Task: estimate the HSE06 result for a 2D sheet of sodium technetium iodide Na2TcI6 [R-3, rhombohedral] (1-layer slab) (remark: doubtful: it includes the strain energy of another functional's geometry).
Answer: formation energy -0.63 eV per atom

Task: estimate the r2SCAN+SOC result for Te substituting for Sb in Y4As3Sb [Cmmm] (1 in 4).
Answer: DOS near EF (about ±0.4 eV) 0.119 states/eV per atom

Task: estimate the vdW-DF3-opt1 result for the point defect Bi_{Sn} (site 4 of 6) in Sn2GeSi [Pm, monoclinic] (substituted fraction x = 1/12) (remark: doubtful: it includes the strain energy of another functional's geometry).
Answer: substitution energy 0.73 eV

Task: estimate the LDA result for the (101) intermetallic Ta4IrCo surface [P4/mcc, tetragonal] (3.9 Å thick film) (remark: doubtful: it includes the strain energy of another functional's geometry).
Answer: surface energy σ 3.29 J/m^2

Task: estimate the optB88-vdW result for the rhodium silicide Rh5Si3 [Pbam, orthorhombic].
Answer: DOS near EF (about ±0.4 eV) 0.474 states/eV per atom

Q: What does PBEsol give for the (11-20) surface of Mg4RhAu2Ag [R-3m] (11.3 Å film)?
A: The surface energy σ is 1.12 J/m^2.

Q: What does r2SCAN give for the (101) intermetallic Ni2Cu surface [I41/amd, tetragonal] (10.3 Å thick film)?
A: The workfunction is 4.61 eV.

Task: estimate the PET-OMat-S (machine-learned potential) result for the point defect Va_{S}× in Pd2Te2SeS [P21, monoclinic] (24-atom cell, μi = μi(pure element)) (remark: doubtful: it includes the strain energy of another functional's geometry).
Answer: formation enthalpy 1.39 eV